Task: estimate the r2SCAN+SOC result for a neutral Sc vacancy defect (Vac_Sc) (13-fold site) in Sc6PtSn2 (space group P31m) (27-atom simulation cell).
Answer: density of states within about 0.4 eV of the Fermi level 1.064 states/eV per atom

Q: What does DFT-HSE06 give for a neutral Si vacancy (site 7 of 7) in SnSi7C2 (space group Cm) (30-atom cell)?
A: The density of states within about 0.4 eV of the Fermi level is 0.043 states/eV per atom.